Computed values

At the PET-OMat-S (machine-learned potential) level, ordered Sc0.25Al0.75N (space group P-43m, No. 215) shows a Voigt–Reuss–Hill shear modulus of 83.10 GPa, an E_VRH of 214.4 GPa, a ΔH_mix relative to AlN (F-43m) and ScN (F-43m) of 89.05 meV/atom, a Poisson's ratio (Voigt–Reuss–Hill average) of 0.290, an isotropic aggregate VP of 9.301 km/s and a polycrystalline transverse sound velocity of 5.056 km/s.
According to MACE-MPA-0 (machine-learned potential), CaZn3Ga (space group I4mm) has a Voigt–Reuss–Hill shear modulus of 21.65 GPa, an E_VRH of 56.49 GPa, a c11 of 70.72 GPa, a c12 of 28.11 GPa, a c13 of 41.09 GPa and a c33 of 74.63 GPa.
At the r²SCAN level, Cs3KAg2As2 (space group Pm) shows a Voigt–Reuss–Hill shear modulus of 7.43 GPa, an E_VRH of 19.69 GPa, a Poisson's ratio (Voigt–Reuss–Hill average) of 0.325, an isotropic aggregate VP of 2.468 km/s, a polycrystalline transverse sound velocity of 1.256 km/s and a θD from the mean sound velocity of 127.6 K.
According to SevenNet-l3i5 (machine-learned potential), Sr4Ca3Zn2 (space group C2/m, No. 12) (remark: doubtful: it relaxed to a cell whose proportions differ from the given one's by over 8%) has a Voigt–Reuss–Hill shear modulus of 6.67 GPa, an E_VRH of 16.80 GPa, a Poisson's ratio (Voigt–Reuss–Hill average) of 0.260, an isotropic aggregate VP of 2.814 km/s, a polycrystalline transverse sound velocity of 1.603 km/s and a θD from the mean sound velocity of 151.7 K.
According to GGA-PBEsol, In3As2P (space group Cmc21) has a Voigt–Reuss–Hill shear modulus of 27.27 GPa, an E_VRH of 70.76 GPa, a highest zone-center phonon frequency of the computed cell of 314.4 1/cm, a ΔH_mix relative to InP (P63mc) and InAs (P63mc) of 2.186 meV/atom, a Poisson's ratio (Voigt–Reuss–Hill average) of 0.297 and a calculated Vickers hardness (empirical relation) of 4.118 GPa.
At the PET-OMat-S (machine-learned potential) level, RhPd4 (space group R-3m, No. 166) shows a Voigt–Reuss–Hill shear modulus of 52.27 GPa, an E_VRH of 142.1 GPa, a c11 of 259.0 GPa, a c12 of 132.1 GPa, a c13 of 115.7 GPa and a c33 of 265.4 GPa.
According to PET-MAD-S 1.6 (machine-learned potential), Pd8As2P (space group C2/m, No. 12) has a Voigt–Reuss–Hill shear modulus of 21.50 GPa, an E_VRH of 61.45 GPa, a Poisson's ratio (Voigt–Reuss–Hill average) of 0.429, an isotropic aggregate VP of 4.093 km/s, a polycrystalline transverse sound velocity of 1.444 km/s and a θD from the mean sound velocity of 197.7 K.
At the PET-OMat-S (machine-learned potential) level, Cd4MgZn3S2Te6 (space group Cm) shows a Voigt–Reuss–Hill shear modulus of 15.48 GPa, an E_VRH of 41.10 GPa, a highest zone-center phonon frequency of the computed cell of 267.9 1/cm, a ΔH_mix relative to Cd2Zn2STe3 (P3m1) and Cd2Mg2STe3 (P3m1) of -20.17 meV/atom, a Poisson's ratio (Voigt–Reuss–Hill average) of 0.327 and an isotropic aggregate VP of 3.456 km/s.
At the PET-OMat-S (machine-learned potential) level, NbW2Si6 (space group I4/mmm, No. 139) shows a Voigt–Reuss–Hill shear modulus of 146.3 GPa, an E_VRH of 351.5 GPa, a c11 of 326.4 GPa, a c12 of 151.3 GPa, a c13 of 95.10 GPa and a c33 of 434.1 GPa.
At the PET-OMat-S (machine-learned potential) level, LaPdCuGa (space group R3m, No. 160) shows a Voigt–Reuss–Hill shear modulus of 26.09 GPa, an E_VRH of 69.98 GPa, a c11 of 120.4 GPa, a c12 of 54.72 GPa, a c13 of 51.75 GPa and a c33 of 105.2 GPa.
According to PET-OMat-S (machine-learned potential), Ag4TeSeS4 (space group Cm) has a Voigt–Reuss–Hill shear modulus of 17.12 GPa, an E_VRH of 46.97 GPa, a highest zone-center phonon frequency of the computed cell of 233.4 1/cm, a Poisson's ratio (Voigt–Reuss–Hill average) of 0.372, an isotropic aggregate VP of 3.657 km/s and a polycrystalline transverse sound velocity of 1.652 km/s.
At the PET-OMat-S (machine-learned potential) level, BaRhZn2 (space group R3m, No. 160) shows a Voigt–Reuss–Hill shear modulus of 15.88 GPa, an E_VRH of 42.71 GPa, a c11 of 97.08 GPa, a c12 of 57.60 GPa, a c13 of 15.05 GPa and a c33 of 67.16 GPa.